ZnO (zinc oxide), N–N complex (N_O–N_O), charge +1, spin 1/2, about C1 symmetry, nucleus: Zn with 2 O at 1.98 to 2.00 Å, 1 N at 2.10 Å and 1 Zn at 2.57 Å, 2.81 Å from the atom with the most spin by PBEsol on HSE06 geometries (remark: this charge is never the stable one; the isotropic part lacks core polarization) => isotropic ⁶⁷Zn hyperfine coupling a 22.0 MHz, axial ⁶⁷Zn hyperfine coupling b (A∥ = a + 2b) 4.91 MHz
InGaZnO₄ (IGZO) (space group P2/m), Zn on the Ga site (Zn_Ga), Ga and Zn ordered in rows, charge 0, spin 1/2, about Cs symmetry, nucleus: Zn with 5 O at 1.96 to 2.17 Å, 2.07 Å from the atom with the most spin, mean of 2 alike by HSE06 (remark: the isotropic part lacks core polarization) => isotropic ⁶⁷Zn hyperfine coupling a -11.3 MHz, axial ⁶⁷Zn hyperfine coupling b (A∥ = a + 2b) -0.57 MHz